Calculations on Mg4SSe2Te in P-4m2 with GGA-PBEsol yield a wavenumber of the lowest-lying optical phonon at the Brillouin zone centre (negative if imaginary) of 47.23 cm⁻¹, an average high-frequency dielectric constant of 4.921, a zero-frequency electronic refractive index (directional average) of 2.218 and a birefringence Δn (ne − no) of 0.002.
Calculations on NaCuC2 in P4/mmm with DFT-LDA yield a wavenumber of the lowest-lying optical phonon at the Brillouin zone centre (negative if imaginary) of 92.76 cm⁻¹.
Calculations on Cd3HgSe2STe in Cm with SG4 yield a wavenumber of the lowest-lying optical phonon at the Brillouin zone centre (negative if imaginary) of 18.52 cm⁻¹.
With vdW-DF3-opt2, we obtain for PbSe2 in I4/mcm a wavenumber of the lowest-lying optical phonon at the Brillouin zone centre (negative if imaginary) of -37.82 cm⁻¹.
With rVV10, we obtain for HfVSe3Te in P3m1 a wavenumber of the lowest-lying optical phonon at the Brillouin zone centre (negative if imaginary) of 26.75 cm⁻¹.
With SevenNet-l3i5 (machine-learned potential), we obtain for ZrNiCuSi2 in I-4m2 (-1.2% strain applied along the [100] axis) a wavenumber of the lowest-lying optical phonon at the Brillouin zone centre (negative if imaginary) of 137.2 cm⁻¹.
With r2SCAN meta-GGA, we obtain for Sc2GaAlN4 in P4/mmm (P = 1.5 GPa) a wavenumber of the lowest-lying optical phonon at the Brillouin zone centre (negative if imaginary) of 112.5 cm⁻¹.
With HISS, we obtain for NbPt2 in Immm (+3% strain applied along the [010] axis) a wavenumber of the lowest-lying optical phonon at the Brillouin zone centre (negative if imaginary) of 103.4 cm⁻¹.
Calculations on Ga4AlAs3Sb2 in R3m with r2SCAN meta-GGA yield a wavenumber of the lowest-lying optical phonon at the Brillouin zone centre (negative if imaginary) of 39.31 cm⁻¹.
Calculations on LiZrRhPb in F-43m (keeping the LiZrRhSn lattice) with GGA-PBEsol yield a wavenumber of the lowest-lying optical phonon at the Brillouin zone centre (negative if imaginary) of 159.3 cm⁻¹.
With r2SCAN meta-GGA, we obtain for AgHg2InSe4 in I-42m (under biaxial strain of -2% in the (001) plane) a wavenumber of the lowest-lying optical phonon at the Brillouin zone centre (negative if imaginary) of 18.09 cm⁻¹.
With DFT-LDA, we obtain for Ba4SSe3 in P4/mmm a wavenumber of the lowest-lying optical phonon at the Brillouin zone centre (negative if imaginary) of 38.88 cm⁻¹.
With GGA-PBEsol, we obtain for In3Al2AsSb4 in R3m a wavenumber of the lowest-lying optical phonon at the Brillouin zone centre (negative if imaginary) of 26.74 cm⁻¹.
With PET-OMat-S (machine-learned potential), we obtain for ZnNi2Cu3 in P6/mmm a wavenumber of the lowest-lying optical phonon at the Brillouin zone centre (negative if imaginary) of -92.84 cm⁻¹.
With r2SCAN meta-GGA, we obtain for Sr2MnTeO6 in I4/m (remark: not the ground state) a wavenumber of the lowest-lying optical phonon at the Brillouin zone centre (negative if imaginary) of -40.82 cm⁻¹.
Calculations on BaAg2Se2 in P-3m1 (on the lattice of SrAg2Se2) with HSE06 hybrid DFT yield a wavenumber of the lowest-lying optical phonon at the Brillouin zone centre (negative if imaginary) of 50.60 cm⁻¹.
Calculations on NaCuF6 in R-3m (P = 1.5 GPa) with HSE06 hybrid DFT yield a wavenumber of the lowest-lying optical phonon at the Brillouin zone centre (negative if imaginary) of -33.66 cm⁻¹.
Calculations on Cs2Ac2SeS3 in Pm (+1.6% strain applied along the [100] axis) with r2SCAN meta-GGA yield a wavenumber of the lowest-lying optical phonon at the Brillouin zone centre (negative if imaginary) of 40.48 cm⁻¹, an average high-frequency dielectric constant of 4.189 and a zero-frequency electronic refractive index (directional average) of 2.047.
Calculations on Heusler FeCo2Ge (+1.6% strain applied along the [111] axis) with GGA-PBEsol yield a wavenumber of the lowest-lying optical phonon at the Brillouin zone centre (negative if imaginary) of 199.1 cm⁻¹.
Calculations on InSbSeTe2 in C2/m with MACE-MPA-0+D3(BJ) (machine-learned potential) yield a wavenumber of the lowest-lying optical phonon at the Brillouin zone centre (negative if imaginary) of 37.66 cm⁻¹.
As measured, KAlO2 (cubic, Fd-3m) has a refractive index of 1.603 (single crystal, at 589 nm). With r2SCAN+D3(BJ)-ATM, we obtain for KAlO2 in P63/mmc a wavenumber of the lowest-lying optical phonon at the Brillouin zone centre (negative if imaginary) of 97.91 cm⁻¹, an average high-frequency dielectric constant of 3.065, a zero-frequency electronic refractive index (directional average) of 1.751 and a birefringence Δn (ne − no) of 0.016.
Experimentally, AlSb (F-43m) has a thermal conductivity of 60 W/(m K) (298 K, undoped). Experimentally, unstrained AlSb (F-43m) has a thermal conductivity of 0.6 W/(cm K), or 60 W/(m K) (298 K, lattice part). Experimentally, unstrained AlSb (cubic, F-43m) has a thermal conductivity of 0.57 W/(cm K) (300 K). With GGA-PBEsol, we obtain for wurtzite AlSb in P63mc (-2.25% biaxial strain in the (0001) plane) a wavenumber of the lowest-lying optical phonon at the Brillouin zone centre (negative if imaginary) of 42.33 cm⁻¹, a Tr(κL)/3 at 300 K of 28.92 W m-1 K-1, a lattice thermal conductivity κ⊥ (normal to c) at 300 K of 28.09 W m-1 K-1, a phonon thermal conductivity along the c-axis at 300 K of 30.59 W m-1 K-1 and a mean phonon thermal conductivity κph at 300 K, excluding phonon-isotope scattering of 29.45 W m-1 K-1.
With r2SCAN meta-GGA, we obtain for Ga4AsP3 in I-42m a wavenumber of the lowest-lying optical phonon at the Brillouin zone centre (negative if imaginary) of 100.1 cm⁻¹.
Calculations on TiFe in Cmmm with r2SCAN meta-GGA (remark: doubtful) yield a wavenumber of the lowest-lying optical phonon at the Brillouin zone centre (negative if imaginary) of 149.9 cm⁻¹.